Simulation summary

monoclinic Ga₄PAs₂Sb (space group Pm), neutral Ga vacancy (next to 3 As and 1 Sb), under -2.4% of biaxial strain in the (001) plane (on the ordered crystal's own axes), 32-atom cell, from the pure elements / PBEsol (remark: doubtful: it includes the strain energy of another functional's geometry) / formation energy: 2.69 eV
In3Al3As2Sb4 (space group P3m1), neutral Al vacancy (site 2 of 3), 48-atom cell, from the pure elements / r²SCAN / formation energy: 2.99 eV
trigonal Hf₂ZrCN₂ (space group P-3m1), neutral Zr-on-Hf antisite, 24-atom cell, from the pure elements / SevenNet-0 (machine-learned potential) / formation energy: 0.19 eV
monoclinic W₂V₂S₅Te₃ (space group Cm), neutral S vacancy (site 2 of 5), 24-atom cell, from the pure elements / SevenNet-0 (machine-learned potential) (remark: doubtful: it includes the strain energy of another functional's geometry) / formation energy: 2.65 eV
rhombohedral GaAs (space group R-3m), neutral Ga vacancy, 28-atom cell, As-rich / LDA (remark: doubtful: it includes the strain energy of another functional's geometry) / formation energy: 2.05 eV
PbSiC2 (space group P3m1), neutral Si vacancy (site 1 of 2), 32-atom cell, from the pure elements / PBE (remark: doubtful: it includes the strain energy of another functional's geometry) / formation energy: 6.03 eV
rocksalt LaSe (space group Fm-3m), neutral Se vacancy, 32-atom cell, Se-rich / PBE / formation energy: 4.40 eV
trigonal Zn₂SSe (space group P3m1), neutral Zn vacancy (next to 1 S and 3 Se), 36-atom cell, from the pure elements / LDA (remark: doubtful: it includes the strain energy of another functional's geometry) / formation energy: 3.40 eV
monoclinic GeSi₅N₈ (space group Pm), neutral N vacancy (site 1 of 8), 28-atom cell, from the pure elements / SevenNet-0 (machine-learned potential) / formation energy: 4.03 eV
rhombohedral Sn₂Si₃C₅ (space group R3m), neutral C-on-Si antisite (site 2 of 3), 30-atom cell, from the pure elements / PBEsol / formation energy: 4.66 eV
rhombohedral Al₂NP (space group R3m), neutral P-on-Al antisite (3-fold site), 28-atom cell, from the pure elements / LDA / formation energy: 2.99 eV
GeSi2C2Sn (space group P3m1), neutral H interstitial, 24-atom cell, from the pure elements / LAK (remark: doubtful: it includes the strain energy of another functional's geometry) / formation energy: 0.63 eV
AlB2-type NbB₂, neutral B vacancy, 24-atom cell, Nb-rich / PBEsol / formation energy: -0.62 eV
sulvanite-type Cu₃TaS₄ (space group P-43m), neutral S-on-Cu antisite, 32-atom cell, from the pure elements / r²SCAN (remark: doubtful: it includes the strain energy of another functional's geometry) / formation energy: 1.58 eV
rhombohedral GeSb₂Te₄ (space group R3m), neutral Sb vacancy (site 2 of 2), 28-atom cell, from the pure elements / MACE-MPA-0 (machine-learned potential) (remark: doubtful: it includes the strain energy of another functional's geometry) / formation energy: 0.42 eV
Ga8Se5S3 (space group P3m1), neutral Ga vacancy (site 1 of 8), 48-atom cell, from the pure elements / r2SCAN+rVV10 / formation energy: 3.62 eV
rhombohedral MgZnO₂ (space group R-3m), neutral O vacancy, 64-atom cell, from the pure elements / r²SCAN / formation energy: 5.65 eV
Mg3ZnO4 (space group Cmmm), neutral Zn vacancy, 32-atom cell, from the pure elements / LDA (remark: doubtful: it includes the strain energy of another functional's geometry) / formation energy: 5.61 eV
trigonal In₅GaN₆ (space group P3m1), neutral In vacancy (site 2 of 5), 36-atom cell, from the pure elements / PET-OMat-S (machine-learned potential) / formation energy: 5.91 eV
Sn2GeSi (space group P3m1), neutral Sn vacancy (next to 1 Ge and 3 Sn), 32-atom cell, from the pure elements / r²SCAN / formation energy: 1.11 eV
trigonal Ga₂AlP₃ (space group P3m1), neutral P vacancy (next to 3 Al and 1 Ga), 24-atom cell, from the pure elements / SevenNet-l3i5 (machine-learned potential) / formation energy: 3.74 eV
monoclinic GaAlSb₂ (space group C2/m), neutral Ga-on-Sb antisite, 32-atom cell, from the pure elements / PBE (remark: doubtful) / formation energy: 0.27 eV
In2PAs (space group Pm), neutral As-on-In antisite (site 6 of 6), 24-atom cell, from the pure elements / PBEsol / formation energy: 1.59 eV
GeSi2N4 (space group Cc), neutral Si-on-Ge antisite, 28-atom cell, from the pure elements / LDA (remark: doubtful: it includes the strain energy of another functional's geometry) / formation energy: -2.46 eV
hexagonal HfSTe (space group P-6m2), neutral Te-on-S antisite, 24-atom cell, from the pure elements / LDA (remark: doubtful: it includes the strain energy of another functional's geometry) / formation energy: 1.05 eV
tetragonal InAlSb₂ (space group P-4m2), neutral Sb-on-Al antisite, under +1% of biaxial strain in the (001) plane, 32-atom cell, from the pure elements / PET-OMat-S (machine-learned potential) / formation energy: 1.35 eV
monoclinic WMoSi₄ (space group C2/m), neutral W vacancy, 36-atom cell, from the pure elements / PBE (remark: doubtful: it includes the strain energy of another functional's geometry) / formation energy: 2.99 eV
CdSe (space group Cmc21), neutral Se vacancy, under -0.8% of biaxial strain in the (11-20) plane, 32-atom cell, Cd-rich / PET-OMat-S (machine-learned potential) / formation energy: 1.10 eV
rhombohedral Ge₃Si₃N₈ (space group R-3m), neutral N vacancy (next to 3 Ge and 1 Si), 28-atom cell, from the pure elements / PET-MAD-S 1.6+D3(BJ) (machine-learned potential) / formation energy: 3.63 eV
tetragonal LaIrIn₅ (space group P4/mmm), neutral Ir-on-In antisite (12-fold site), 28-atom cell, from the pure elements / PBE / formation energy: 0.91 eV
monoclinic HfTi₃Si₄ (space group Pm), neutral Si self-interstitial, 32-atom cell, from the pure elements / revTPSS (remark: doubtful: it includes the strain energy of another functional's geometry) / formation energy: 3.64 eV
tetragonal InGaAl₂N₄ (space group P-42m), neutral Ga-on-In antisite, 32-atom cell, from the pure elements / PET-OMat-S (machine-learned potential) / formation energy: -1.42 eV